Simulation summary

transition-state theory with Eckart tunneling on ωB97M-V//ωB97X-D3(BJ) predicts that the gas-phase abstraction reaction of GeCl₄ with SiCl₃ to give GeCl₃ and SiCl₄ has a log10 of the high-pressure-limit rate constant (cm³ molecule⁻¹ s⁻¹) at 100 °C of -17.8, a log10 of the high-pressure-limit rate constant (cm³ molecule⁻¹ s⁻¹) at 200 °C of -17.0, a log10 of the high-pressure-limit rate constant (cm³ molecule⁻¹ s⁻¹) at 300 °C of -16.5 and a log10 of the high-pressure-limit rate constant (cm³ molecule⁻¹ s⁻¹) at 400 °C of -16.1.
PBEsol + Boltzmann transport with a constant relaxation time gives tetragonal hafnium silicon telluride in P4/nmm (relaxed using the r2SCAN functional) (remark: the same calculation in r2SCAN missed its lab check on Hall coefficients for a constant mean free path; without dispersion, so weakly bound layers or chains may lie too far apart; so anisotropic that a polycrystal's value can lie far from the mean) an ordinary Hall coefficient for B ∥ a and ωcτ ≪ 1 at 295 K (RH < 0 for electrons) of -3.22 ×10⁻¹⁰ m³/C, an initial slope dρ_H/dB of the ordinary Hall resistivity at 295 K for B ∥ c (negative if electron-like) of 1.68 ×10⁻¹⁰ m³/C and a 295 K ordinary Hall coeff. (low field, avg. over directions, − for electrons, + for holes) of -1.59 ×10⁻¹⁰ m³/C.
harmonic transition-state theory on r2SCAN+rVV10//rev-vdW-DF2 gives the reaction CH2NH* → CH2N* + H* on Si-terminated C49-TiSi2(021) (axes a < c < b) (remark: the same calculation in rev-vdW-DF2 missed its lab check on barriers) a log10 of the reverse reaction rate per site in s⁻¹ at unit coverages and 300 °C of 2.7 and a common logarithm of the reaction probability per molecule striking the surface from the gas at 300 °C of 0.0.
RPBE//r2SCAN+rVV10 predicts that the etch step (*Si)SiF3 → *SiF + SiF2(g) (SiF2 leaving; once the site has reacted with 2 F2) on F-terminated Si(100)-(2×1), one F per dimer atom (1.18 nm² slab cell) (remark: r2SCAN+rVV10 missed its lab check on barriers) has an E_act of 1.88 eV, a reverse barrier height referenced to the adsorbed products of 0.28 eV and an overall barrier including desorption (largest rise from any state to a later one) of 1.92 eV.
r2SCAN ΔSCF on r2SCAN+rVV10 geometries gives a surface Hf atom (bonded to 5 F and 2 O, and to N of the adsorbate; 1.0 Å below the adsorbate-free surface's top heavy atom) beside intact adsorbed Hf(NMe2)4 on F-terminated m-HfO₂(1̄11) (18.3 F nm⁻²) (adsorbed at an areal density of 0.76/nm²) (remark: its lab check passed, but had no case like this; the surface is metastable, as it has a lower form; a bond of the surface opens; less sure for a transition metal in a compound) an initial-state contribution to the Hf 4f7/2 core-level shift relative to the substrate peak of 1.20 eV.
rev-vdW-DF2 gives an antiparallel-stacked HfS₂ bilayer (interlayer sliding, AbC AcB → AbC BaC) (vertical pressure Pz = 2 GPa, site labels in bottom-up order, uppercase anions) (remark: the same calculation in r2SCAN+rVV10 missed its lab check; sensitive to the choice of valence shells) a shear domain wall width (Frenkel-Kontorova model) of 3.44 nm.
HSE predicts that LiMg2Ga in Fm-3m (r2SCAN structure) has a resistivity–mean free path product, constant-λ approximation of 24.6 ×10⁻¹⁶ Ω m².
ωB97M-V without VV10//ωB97X-D3(BJ) gives gaseous SnH2(NMe2) (name: (dimethylamido)dihydridotin) (remark: not checked against measurements) a mean static electronic polarisability of 13.1 Å3.
HSE gives an O vacancy near the interface of amorphous Al2O3 on amorphous InGaZn4O7 (0.2 Å into the amorphous Al2O3 from interface 1, at a site bonded to 1 Al + 1 Ga + 2 Zn) (remark: one site in one model) a net spin moment of the cell at charge 0 of 0.00 μ_B and a closest Zn–Zn distance across the vacancy at charge 0 of 2.60 Å.
ωB97M-V/SMD//B3LYP-D4 predicts that the second transition state in the aqueous cleavage of the Si-O bond of Si(OSiH3)2(OH)-OSiH3 (a cluster model of SiO2) by HF with H3PO4 (3 further explicit waters, etchant at 1 mol/L, its parts already together, associative path; at this point: H transfer) has a Wiberg index of the scissile Si–O bond to the leaving group of 0.46, a charge of the central Si in Knizia's intrinsic atomic orbital scheme of 1.91 e and an IAO charge on the leaving O of -0.91 e.
HSE06-D3//r2SCAN+rVV10 predicts that NH₃/anatase-TiO₂(001), clean surface (undissociated, 0.78 molecules/nm²) (remark: the real surface's reconstruction is left out; a bond of the surface opens) has an E_slab+ads − E_slab − E_ads,free of -1.92 eV.
HSE06 on r2SCAN geometries gives hexagonal gallium nitride in P6₃mc (B4 structure, tensile axis ∥ [21̄1̄0], uniaxial stress state) (remark: on a coarse k-mesh that may miss the band edges) an energy gap Eg at the strain of maximum r2SCAN stress of 1.75 eV.